At the LDA level, the (101) surface of YScAs in P4/nmm (14.4 Å film) (remark: doubtful: it includes the strain energy of another functional's geometry) shows a surface energy of 1.78 J/m².
According to r²SCAN, Nb2O2F3 (001) in C2/c, no. 15 (thickness t = 5.4 Å) has a surface energy of 1.22 J/m².
According to r²SCAN, NiCu3 in R-3m, no. 166 has a bulk modulus of 180 GPa.
At the HSE06 level, the Pb(Cd) defect in Sr2PbO4-type cadmium orthostannate (on 1 of 8 sublattice sites) (remark: doubtful: it includes the strain energy of another functional's geometry) shows a substitution energy of 0.83 eV.
According to HSE06, GaAl2Sb3 (010) in Cc, no. 9 (thickness t = 19.5 Å) has a calculated smallest direct gap of 1.427 eV.
According to r2SCAN+rVV10, the Pb(Co) defect (12-fold site) in Co2Al5 in P63/mmc, no. 194 (on 1 of 8 sublattice sites) has a substitution energy of 5.21 eV.
According to B3LYP, Sn6Ge2Te5Se3 in Immm (remark: doubtful: it includes the strain energy of another functional's geometry) has an energy of mixing from Sn3GeTe4 and Sn3GeSe4 in the P4/mmm structure of 9.416 meV/atom.
At the PBEsol level, the neutral v(N) defect (site 2 of 4) in TaNb2N3 in P-3m1, no. 164 (48-atom host supercell) shows a density of states within about 0.4 eV of the Fermi level of 0.258 states/eV per atom.